| Crystal | Case | Method | Remark | Shift in bulk-based ionization potential from the bare-slab value (averaged over both surfaces) [eV] |
|---|---|---|---|---|
| isolated TiO₂(112) slab of 6 cation layers cleaved from bulk anatase (I41/amd) | substitutional NH on O sites, 1 per side per 29 Å² cell | one-shot HSE06 on r2SCAN+rVV10 orbitals and geometries | not checked against measurements; sensitive to the arrangement of H | -0.99 |
| free-standing ZrO₂ slab (parent phase: polar orthorhombic Pca21, orientation: (111), cation layers: 5) | polar axis along c, each face with 1 extra O in peroxide form per 46 Å² surface cell | one-shot HSE06 on r2SCAN+rVV10 orbitals and geometries | not checked against measurements; it may have no barrier to the lower form; only metastable | 0.02 |
| isolated slab with 6 metal-atom layers built from bulk P42/nmc Hf₀.₅Zr₀.₅O₂ in the (110) orientation | hkl for a 3.6 × 3.6 × 5.2 Å cell, Hf/Zr planes alternating, 1 × (O → NH) per face per 26 Å² | one-shot HSE06 on r2SCAN+rVV10 orbitals and geometries | not checked against measurements; it may have no barrier to the lower form; sensitive to the arrangement of H; only metastable | -1.14 |
| isolated slab with 6 metal-atom layers built from bulk P42/nmc HfO₂ in the (110) orientation | orientation given for a 3.6 × 3.6 × 5.2 Å bulk cell, each surface carrying 1 adsorbed H₂O per 26 Å² | one-shot HSE06 on r2SCAN+rVV10 orbitals and geometries | not checked against measurements; it may have no barrier to the lower form; the bare film was held to its symmetry; sensitive to the arrangement of H; only metastable | -0.98 |
| free-standing wurtzite (P6_3mc) GaN(101̄0) slab with 6 cation layers | (2×1) surface cell of 33 Å², 2 NH₃ adsorbed per side | one-shot HSE06 on r2SCAN+rVV10 orbitals and geometries | not checked against measurements; sensitive to the arrangement of H | -0.72 |
| a free-standing (10-10) film of 6 cation layers cut from wurtzite (P63mc) AlN | 2×1 cell, with 4 H2O taken up on each face per 31 Å² cell | one-shot HSE06 on r2SCAN+rVV10 orbitals and geometries | not checked against measurements; sensitive to the arrangement of H | 0.79 |
| (001)-oriented freestanding β-Ga₂O₃ (C2/m) film 6 cation layers thick | 2×1 slab with H₂O adsorbed on both sides, 4 per 37 Å² on each, indexed to a 12.2 × 3.0 × 5.8 Å cell | one-shot HSE06 on r2SCAN+rVV10 orbitals and geometries | not checked against measurements; some molecules are loosely bound and turn easily; sensitive to the arrangement of H | -2.34 |